| crystal | space group | theory | remark | heat of formation [eV atom⁻¹] |
|---|---|---|---|---|
| TiVPb<sub>2</sub>S<sub>8</sub> | P-3m1 | rVV10 | - | -0.56 |
| Rb<sub>2</sub>PdSSe | Cm | DFT-HSE06 | - | -1.02 |
| Pd<sub>4</sub>NiAuSn<sub>2</sub> | Pmmm | DFT (LDA) | doubtful: it includes the strain energy of another functional's geometry | -0.38 |
| InB2N2Sb | P3m1 | RPA@r²SCAN | - | 0.44 |